Calculations on Al(CH3)Cp adsorbed on Al-terminated γ-TiAl(110) with rev-vdW-DF2 yield a shortest bond from adsorbate Al to surface Al of 2.58 Å, a shortest bond from adsorbate Al to surface Ti of 2.63 Å, a shortest bond from adsorbate C to surface Al of 2.42 Å, a longest Al-C bond length within the adsorbate of 2.15 Å and a longest C-C bond length within the adsorbate of 1.45 Å.
With r2SCAN+rVV10, we obtain for HfCl4 adsorbed on Ge(100)-(2×1), with one OH and one H on each dimer, and every OH on the same side of the row (coverage 0.78 per nm², intact) (remark: not checked against measurements; at best metastable, as a reacted form is lower in r2SCAN+rVV10) an adsorption energy (negative if bound) of -1.66 eV.
With PBE0-D3(BJ)//ωB97X-D3(BJ), we obtain for the gas-phase ion-pair formation e⁻ + AlMe3(NCMe) → AlMe2(NCMe)⁺ + CH3⁻ + e⁻ (NCMe: acetonitrile) (remark: not checked against measurements) a thermochemical threshold energy at 0 K of 8.16 eV.
With scalar-relativistic CCSD(T), we obtain for a neutral Cu atom interacting with a neutral Kr atom in vacuum (lowest electronic state found, head-on collision, by centre-of-mass energy) (remark: not checked against measurements) a distance of closest approach (at 1000 eV) of 0.589 Å and a distance of closest approach (at 3000 eV) of 0.4089 Å.
With r²SCAN, we obtain for H migration by the interstitial mechanism in anatase TiO2 [I41/amd] (path: the lowest for long-range travel within one plane, charge +1) (remark: a rival form or path lies close; not checked against measurements) a migration barrier at a hydrostatic volume change of -1.5% of 0.505 eV, a migration barrier at a hydrostatic volume change of +1.5% of 0.481 eV, a migration barrier at -2% biaxial strain in the (001) plane of 0.562 eV, a migration barrier at +2% biaxial strain in the (001) plane of 0.416 eV, a migration barrier at -1% strain under uniaxial stress along [100] in the most favourable orientation of 0.503 eV and a migration barrier at +1% strain under uniaxial stress along [100] in the most favourable orientation of 0.474 eV.
Calculations on P42/nmc-phase Hf₀.₅Zr₀.₅O₂ whose cation sites are 3.12% Zn and whose O sites are 1.56% vacant, the vacancies compensating the dopant (clamped to the polar phase's (111) plane at 0% biaxial strain, in its own lowest orientation, one quasi-random Zr16Hf15ZnO63 cell) with LDA (remark: not checked against measurements) yield a shortest edge of the pseudocubic cell of 5.019 Å, a middle edge of the pseudocubic cell of 5.019 Å and a longest edge of the pseudocubic cell of 5.112 Å.
With PBEsol, we obtain for vacancies created by randomly removing Ni atoms in NiSi [Pnma] (6.2 per 100 lattice sites, or 12% of the Ni sites) (remark: a cell changed shape, which a film might not allow) a typical distance from Ni to the nearest Ni of 2.62 Å, a typical distance from Ni to the nearest Si of 2.26 Å and a typical distance from Si to the nearest Si of 2.60 Å.
With DD-PBE0 on HSE06 geometries, we obtain for interstitial O paired with Ge at the Si position (Oᵢ–Ge_Si) in α-quartz SiO₂ (charge +1, spin 1/2, about C1 symmetry, nucleus: Si with 4 O at 1.60 to 1.63 Å, 4.71 Å from the atom with the most spin) a net spin on the atom (in its Voronoi cell) of 0.000 electrons.
With CCSD(T)//ωB97X-D3(BJ), we obtain for the gas-phase dissociative electron attachment e⁻ + InMe2(SH) → InMe2⁻ + SH (remark: not checked against measurements) a thermochemical threshold energy at 0 K of 2.10 eV.
Calculations on the gas-phase electron-impact dissociative ionization TiF(OH)₃ + e⁻ → F⁺ + Ti(OH)₃ + 2e⁻ with r2SCAN-D4//ωB97X-D3(BJ) (remark: not checked against measurements) yield a thermochemical threshold energy at 0 K of 23.58 eV.
Calculations on the reaction AlBr* + 2 F* → Al vacancy + AlF2Br(g) at a top Al atom (originally bonded to 2 O and 2 F) on amorphous Al₂O₃ with 7.2 F/nm² (1.11 nm² cell) with r2SCAN+rVV10 (remark: not checked against measurements; one patch of a glass that a learned potential made; the surface is metastable, as it has a lower form) yield a desorption energy of the etch product of 3.29 eV.
Calculations on a random distribution of Al on the Ta sublattice of TaC [Fm3̄m] (5.8 per 100 lattice sites, or 12% of the Ta sites) with PBEsol yield a shortest distance from Al to the nearest Al of 2.96 Å, a shortest distance from Al to the nearest Ta of 3.03 Å, a shortest distance from Al to the nearest C of 2.11 Å, a shortest distance from Ta to the nearest Ta of 3.07 Å, a shortest distance from Ta to the nearest C of 2.16 Å and a shortest distance from C to the nearest C of 3.01 Å.
Calculations on a vertical heterostructure of MoSe₂, WSe₂ and MoSe₂ monolayers stacked AbA CaC AcA from the bottom up (sites lettered from the bottom, anions in capitals, strained to a common lattice) with LDA (remark: not checked against measurements) yield a spacing between the facing atomic planes of layers 1 and 2 (from the bottom) of 3.062 Å and a spacing between the facing atomic planes of layers 2 and 3 (from the bottom) of 3.058 Å.
With harmonic transition-state theory on RPBE//rev-vdW-DF2, we obtain for the conversion of surface-bound CH₃NC(CH₃)(O)NCH₃ to Me-amd and atomic oxygen adsorbates on iridium (111) (Me-amd: N,N'-dimethylacetamidinate) a log10 of the forward rate constant in s⁻¹ (200 °C) of 8.4, a log10 of the forward rate constant in s⁻¹ (300 °C) of 9.2, a log10 of the forward rate constant in s⁻¹ (400 °C) of 9.7 and a log10 of the backward rate constant in s⁻¹ (300 °C, per site at unit coverages) of 0.3.
With optB88-vdW//rev-vdW-DF2, we obtain for CH₃CH₂CH₂CH_ads on nickel (111) (remark: the same calculation in rev-vdW-DF2 missed its lab check) a formation energy (against CH4(g) and H2(g)) of 2.45 eV.
Calculations on gaseous Ti(NMe2)3(OSiMe3) with PBE0-D3(BJ) yield a dipole moment of 0.67 D, a HOMO energy of -6.02 eV, a computed HOMO-LUMO gap of 5.62 eV, a zero-point energy of 945.2 kJ/mol, a standard entropy at 298 K of 704 J/(mol K) and a harmonic wavenumber of the strongest infrared band of 983 cm-1.
Calculations on Sr/Ti co-substituted wurtzite AlN with cation-site fractions of 12.5% Sr and 12.5% Ti (stress-free, one quasi-random Al36Sr6Ti6N48 cell) with r2SCAN+rVV10 (remark: not checked against measurements) yield a lattice constant a of 3.238 Å and a lattice constant c of 5.121 Å.
Calculations on CH₃C(CH₂)OH_ads on ruthenium (101̄1) with rev-vdW-DF2 (remark: this method missed its lab check on binding energies) yield a harmonic free energy of adsorption at 10 Pa (200 °C) of -0.40 eV, a harmonic free energy of adsorption at 10 Pa (300 °C) of -0.12 eV and a harmonic free energy of adsorption at 10 Pa (400 °C) of 0.16 eV.
With r2SCAN-D4//ωB97X-D3(BJ), we obtain for the gas-phase dissociative electron attachment e⁻ + PH2Br → PHBr + H⁻ (remark: not checked against measurements) a thermochemical threshold energy at 0 K of 2.43 eV.
With r²SCAN, we obtain for the 3C polytype of SiC (F-43m) with tellurium substituting for 3.7% of the silicon at a dopant density of 1.8×10²¹ cm⁻³ (periodic array of neutral dopants, at the undoped r2SCAN lattice, site symmetry -43m) (remark: not checked against measurements; another form is close in energy, and other methods may prefer it) a mean nearest-neighbor distance of Te of 2.049 Å, a displacement of Te from the lattice site of 0.00 Å, a mean nearest-neighbor distance of the replaced atom in the undoped host of 1.887 Å, a mean linear lattice strain if the cell were freed of 0.508 %, a linear lattice strain per dopant density of 2.84 Å³ and a computed change in the band gap from the dopants' lattice strain alone of 0.010 eV.
With r2SCAN+rVV10, we obtain for the etch step (*N)2(*NH)Ti(NH2) + HF(g) + H2O(g) → (*N)2(*NH)TiF + H2O(g) + NH3(g) (HF replacing NH2, with H2O as the proton's relay; Ti in place of the reacting Si atom) on NH₂/NH-terminated β-Si₃N₄(0001) (6.0 NH₂/nm², 6.0 NH/nm²) (1.50 nm² cell) a computed gap of the thin slab with its surface states (before the step) of 3.00 eV and a computed gap of the thin slab with its surface states (after the step, with any gaseous product gone) of 2.92 eV.
With HSE06 on r2SCAN geometries, we obtain for an In atom (bonded to 7 O; to 6 O without the defect; 3.66 Å from the defect) at an O vacancy (charge 0; the missing O was bonded to 4 In; nearest metals In at 1.6 Å, In at 1.8 Å, In at 2.4 Å, In at 2.5 Å and In at 3.7 Å) in amorphous In₂O₃ (a-In₂O₃) (remark: such values missed their lab check, which had only other elements; a learned potential made the glass) a quadrupole coupling C_Q of ¹¹⁵In of -117 MHz.
Calculations on an In atom (neighbours O at 2.03, 2.05, 2.17, 2.21, 2.32 and 2.47 Å; nearest metal In at 3.07 Å; 4.85 Å from the defect) at an O vacancy holding two H (charge +1; as H2; the missing O was bonded to 2 In, 1 Ga and 1 Zn; nearest metals Ga at 2.0 Å, Zn at 2.6 Å, In at 2.8 Å, In at 3.1 Å and In at 3.6 Å) in amorphous In-Ga-Zn oxide (In:Ga:Zn = 3:2:1) with HSE06 on r2SCAN geometries (remark: a learned potential made the glass; it may ionize in a larger cell; this form is never the stable one in HSE06) yield a net s spin on the atom (in its PAW sphere) of 0.007 electrons, a net p spin on the atom (in its PAW sphere) of 0.002 electrons and a net d spin on the atom (in its PAW sphere) of 0.000 electrons.
Calculations on a C vacancy paired with O at the C position (V_C–O_C) in 3C-SiC (in the lowest form on its migration path) with PBEsol (remark: a rival form or path lies close; not checked against measurements) yield a relaxation volume (charge +2, Fermi level at the valence band top) of -1.8 Å³ and a relaxation volume (charge +2, Fermi level at the conduction band bottom) of -3.1 Å³.